First-principles data

Calculations on ordered HfTe$_{1.75}$S$_{0.25}$ (P3m1) with HSE06+D3(BJ) (remark: doubtful: it includes the strain energy of another functional's geometry) yield an energy of mixing from HfS2 and HfTe2 in the P-3m1 structure of 12.78 meV/atom.